{"formula": "metallic rhodium (Rh)", "sg": "Fm-3m, no. 225", "case": "fully relaxed (110)[1-10] shear deformation", "xc": "r²SCAN", "remark": "not checked against measurements; run without spin, though a magnetic state lies lower at the highest stress; approximate; only a few wavevectors were tested", "ideal strength (true stress, limited by phonon instability) [GPa]": 17.6, "engineering shear strain at which the crystal first becomes unstable [%]": 17.1}
{"formula": "amorphous In-Zn oxide (In:Zn = 2:1)", "case": "In atom (bonded to 6 O; 3.76 Å from the defect) at an O vacancy holding one H (charge -1; as H on metal; the missing O was bonded to 3 In; nearest metals In at 1.7 Å, In at 1.9 Å, In at 2.2 Å, In at 3.3 Å and In at 3.7 Å)", "xc": "LAK on r²SCAN geometries", "remark": "such values missed their lab check, which had only other elements; a learned potential made the glass; it may ionize in a larger cell; metals trap two of the electrons, and in HSE06 such forms are almost never as stable as charge +1; the sign means little, as η is near 1", "quadrupole coupling constant C_Q of ¹¹⁵In [MHz]": 177}
{"formula": "hafnium zirconate (HfZrO4)", "sg": "Pc, no. 7", "case": "Ga incorporated on the Hf sublattice paired with Ta incorporated on the Hf sublattice (GaHf–TaHf), polar orthorhombic phase, Hf and Zr in alternate (001) planes, charge -1, spin 1/2, about C1 symmetry, nucleus: O with 1 Ga at 2.06 Å, 2 Zr at 2.16 to 2.29 Å and 1 Ta at 2.25 Å, 2.25 Å from the atom with the most spin", "xc": "DD-PBE0 on HSE06 geometries", "isotropic hyperfine parameter a for ¹⁷O [MHz]": -0.03, "¹⁷O anisotropic hfi parameter (A∥ − a)/2 [MHz]": -3.88, "¹⁷O nuclear quadrupole coupling e²Qq/h [MHz]": -2.17, "Voronoi spin population of the atom [electrons]": 0.036}
{"formula": "amorphous indium gallium zinc oxide with an atomic ratio of In:Ga:Zn = 1:3:6", "case": "O atom (bonded to 4 Zn; 3.19 Å from the defect) at an O vacancy holding one H (charge +1; as H on metal; the missing O was bonded to 1 Ga and 3 Zn; nearest metals Zn at 1.7 Å, Zn at 2.1 Å, Ga at 2.7 Å, Zn at 2.7 Å and Ga at 3.5 Å)", "xc": "HSE06 on r²SCAN geometries", "remark": "such values missed their lab check; a learned potential made the glass", "NQCC C_Q for ¹⁷O [MHz]": 1.65}
{"formula": "the reaction CH3CH2I* → CH3CHI* + H* on Ru(0001) precovered with 11.8 F per nm²", "case": "1.02 nm² cell", "xc": "harmonic transition-state theory on RPBE//rev-vdW-DF2", "remark": "the barrier may be far too high, as the path may not begin at the reactant's lowest pose", "log10 of the forward rate constant in s⁻¹ at 200 °C": -14.1, "log10 of the forward rate constant in s⁻¹ at 300 °C": -9.5, "log10 of the forward rate constant in s⁻¹ at 400 °C": -6.3, "log10 kb (s⁻¹ per site, unit coverages) at 300 °C": 10.1, "log10(sr) at 300 °C, with sr the reactive sticking coefficient without blocking by the layer": -24.7}
{"formula": "amorphous Al2O3 with a surface OH density of 7.2 nm⁻²", "case": "band of the Al-O stretch of OH bonded to Al (mixed with the antisymmetric Al-O stretch of OH bonded to three Al; the 3rd highest in wavenumber of 3 such; one mode per cell), 1.1 nm² surface cell", "xc": "r²SCAN+rVV10", "remark": "one small patch, and a learned potential made the glass; less sure, as it couples to atoms that were held", "band composition (share of the assigned motion) [%]": 30}
{"formula": "4H-SiC", "sg": "P63mc", "case": "vacancy of Si next to interstitial O, on the hexagonal site of Si, net spin 0 μB at charge 0 and 1 μB at charge -1", "xc": "HSE", "remark": "the same atoms are lower as another defect; the spin is unsure; may be a broken-symmetry spin state", "mass-weighted displacement ΔQ between charge states 0 and -1 [amu^½ Å]": 1.59, "maximum atomic displacement between charge states 0 and -1 [Å]": 0.33}
{"formula": "Si(100)-(2×1), with one H on each dimer atom", "case": "reaction Si-H* + NiCp2 → Si-Ni(C5H5)* + CpH (ligand exchange on a hydrogen-ended surface), 1.18 nm² cell", "xc": "rev-vdW-DF2//r²SCAN+rVV10", "remark": "not checked against measurements", "binding energy before reaction (negative if bound) [eV]": -0.48, "E(separated products) − E(separated reactants) [eV]": -0.45, "reaction energy from separated reactants to adsorbed products, before desorption [eV]": -0.36}